{"formula": "Pd9Sb2Te", "sg": "P4/mmm", "xc": "HSE06 hybrid DFT", "theoretical bandgap [eV]": 0.00}
{"formula": "CrMoO4", "sg": "I4_1md", "xc": "r2SCAN+U", "theoretical bandgap [eV]": 0.96}
{"formula": "Na5CuO2Te", "sg": "P4/mmm", "xc": "r2SCAN meta-GGA", "shortest Cu–O distance [angstrom]": 1.78, "shortest Na–O distance [angstrom]": 2.36, "shortest Na–Te distance [angstrom]": 3.18}
{"formula": "C14H9ClN2O2", "sg": "P21", "xc": "r2SCAN+rVV10", "effective mass of holes in the b direction [m_e]": 2.2, "effective mass of holes at 19° to the c-axis [m_e]": 38}